Calculated properties

YMg3Cu (space group Cmmm) by r²SCAN (remark: metallic, and in good metals electrons carry most of the heat) → Pugh ratio (K/G) 1.98, longitudinal speed of sound 5.05 km/s, sound velocity vT (shear mode) 2.78 km/s, average elastic wave velocity vm 3.10 km/s, Debye temperature 330 K, glass limit of κ_lat 0.76 W m⁻¹ K⁻¹
CsRbZnSn (space group P21/m) by r²SCAN → shortest Zn–Sn bond length 2.58 angstrom, shortest Rb–Sn bond length 3.84 angstrom, shortest Cs–Zn bond length 3.87 angstrom
Sc2PtCu2AuAl2 (space group P-4m2) by r²SCAN → interband ε2 at 3 eV 8.1, interband ε2 at 5 eV 8.9
C8H7N3O (space group P21/c) by HSE06 → calculated band gap Eg 4.24 eV